Calculated properties

Compound & Symmetry & System & Method & Remark & Energy of substitution [eV] \\
\hline
ordered Ge₀.₇₅Si₀.₂₅ & P2₁/m & Sb-on-Ge substitution (site 4 of 6), 1 out of 24 & DFT-LDA & doubtful: it includes the strain energy of another functional's geometry & 0.8 \\
Ca₃Ni₂Sn₄ & C2/m & Sb-on-Sn substitution (9-fold site), 1 out of 16 & PET-OMAD-S (machine-learned potential) & - & -0.3 \\
Ti₅Sn₃ & P6₃/mcm & Pb-on-Ti substitution (8-fold site), 1 out of 20 & r2SCAN meta-GGA & - & 3.2 \\
rock salt ScN & - & Cd-on-Sc substitution, 1 out of 27 & r2SCAN meta-GGA & - & 6.6 \\
BeHgS₂ & I-42d & Ag-on-Be substitution, 1 out of 8 & r2SCAN-L & doubtful: it includes the strain energy of another functional's geometry & 3.1 \\
Ba₂Ir₂BSn₂ & C2/m & Ni-on-Ir substitution, 1 out of 8 & r2SCAN meta-GGA & - & 0.9 \\
PdTe₅ & P2/m & Mn-on-Pd substitution, 1 out of 4 & r2SCAN meta-GGA & - & 0.0 \\
Ga₃Al₂N₄P & Cm & Mg-on-Al substitution (site 1 of 2), 1 out of 6 & DFT-LDA & doubtful: it includes the strain energy of another functional's geometry & 1.2 \\
Pd₃Cu₇ & P-1 & Ag-on-Pd substitution (next to 12 Cu), 1 out of 9 & DFT (PBEsol) & - & 0.6 \\
Sc₄Ir₇Ge₆ & Im-3m & Zn-on-Ge substitution, 1 out of 12 & vdW-DF-cx & doubtful: it includes the strain energy of another functional's geometry & 0.9 \\
ilmenite-type ZnGeO3 & R-3 & Pt substituting for Zn, 1 in 8 & r2SCAN+rVV10 & - & 5.1 \\
Hf₂Zr₂CN₃ & P3m1 & Bi-on-Zr substitution (next to 6 N), 1 out of 8 & r2SCAN meta-GGA & - & 7.3 \\
ZnCrAlS4 & Imma & Pb substituting for Al, 1 in 4 & DFT (PBEsol) & - & 3.1 \\
Mg2PN3 & Cmc21 & Ir substituting for Mg, 1 in 12 & HSE06 hybrid DFT & - & 5.2 \\
Mg2SnZnO4 & Pm & Ga substituting for Sn, 1 in 4 & r2SCAN meta-GGA & - & -0.1 \\
LaIrCoSi₂ & I-4m2 & Ni-on-Co substitution, 1 out of 5 & DFT (PBEsol) & - & 0.1 \\
full-Heusler MnCo₂Ge & - & Pt-on-Mn substitution, 1 out of 8 & r2SCAN meta-GGA & - & 1.1 \\
A15 Nb3Sn & Pm-3n & Co substituting for Sn, 1 in 8 & SevenNet-0 (machine-learned potential) & - & 1.1 \\
SrMnF₅ & C2/c & O-on-F substitution (site 1 of 3), 1 out of 20 & DFT (PBEsol) & not the ground state & 1.5 \\
Cd₆Se₅Te & Pm & Ga-on-Cd substitution (site 5 of 6), 1 out of 12 & r2SCAN meta-GGA & - & 1.1 \\
Mg₄Ta₃TiN₈ & R-3m & C-on-N substitution (next to 3 Mg, 2 Ta and 1 Ti), 1 out of 16 & r2SCAN+D3(BJ) & - & 2.2 \\
Mg₂CdZn₃S₆ & Cm & Cl-on-S substitution (next to 2 Cd and 2 Zn), 1 out of 12 & HSE06 hybrid DFT & - & 1.7 \\
chalcopyrite CuGaSe₂ & - & Hf-on-Cu substitution, 1 out of 8 & DFT (PBEsol) & - & 1.6 \\
NaMoO₂ & P-1 & vanadium-on-Mo substitution (site 2 of 2), 1 out of 8 & HSE06 hybrid DFT & doubtful: the cell isn't fully relaxed & -0.9 \\
wurtz-stannite Cu₂HgSiSe₄ & - & Ge-on-Si substitution, 1 out of 4 & WC & doubtful: it includes the strain energy of another functional's geometry & 0.5 \\
zinc blende CdS & - & Re-on-Cd substitution, 1 out of 16 & r2SCAN+SOC & - & 4.3 \\
HfWSi & Pnma & Al-on-Si substitution, 1 out of 8 & GAM & doubtful: it includes the strain energy of another functional's geometry & 1.9 \\
TaNb₂WS₈ & Pmm2 & Br-on-S substitution (next to 1 Nb and 2 Ta), 1 out of 16 & SCAN+rVV10 & doubtful: it includes the strain energy of another functional's geometry & -0.4 \\
Fe₂TlSe₂ & I4/mmm & Zn-on-Fe substitution, 1 out of 10 & DFT (PBEsol) & doubtful: it relaxed to a cell whose proportions differ from the given one's by over 8% & -0.1 \\
TaW3S5Se3 & Pm & V substituting for W (next to 2 S and 4 Se), 1 in 6 & r2SCAN+SOC & doubtful: it includes the strain energy of another functional's geometry & -0.4 \\
LiNbO3-type ZnTiO₃ & - & C-on-Zn substitution, 1 out of 8 & r2SCAN meta-GGA & - & 5.2 \\
Mg₂Ir₅B₂As & P4/mbm & F-on-B substitution, 1 out of 12 & r2SCAN meta-GGA & doubtful & 1.1 \\